Simulation summary

Compound & Space group & System & Functional & Remark & Substitutional energy [eV] \\
\hline
InGaZnO4 & R3m & Ta substituting for Zn, 1 in 4 & r2SCAN meta-GGA & doubtful & 1.33 \\
La2MoO6 & I41/acd & Pt at the Mo position, 1-in-4 replacement & r2SCAN meta-GGA & - & 9.76 \\
clausthalite (lead monoselenide) & - & Na at the Pb position, 1-in-16 replacement & WC & doubtful: it includes the strain energy of another functional's geometry & -0.47 \\
AsS2Sb2 & C2/m & Ni at the Sb position (3-fold site), 1-in-12 replacement & rVV10 & - & 1.36 \\
Nb3Se4 & P63/m & Lu substituting for Nb, 1 in 12 & r2SCAN meta-GGA & - & -1.64 \\
c-trizirconium tetranitride & I-43d & Mn at the Zr position, 1-in-12 replacement & HSE06 hybrid DFT & doubtful: it includes the strain energy of another functional's geometry & 5.52 \\
ZrIr2In & P4/mmm & Ta substituting for Zr, 1 in 8 & DFT (PBEsol) & - & 1.41 \\
N5Ti2VZr2 & R-3m & Na at the Zr position, 1-in-8 replacement & r²SCAN+SOC & doubtful: the cells may differ in a second way, such as a distortion that only some of them made, so their differences needn't come from the stated change & 1.66 \\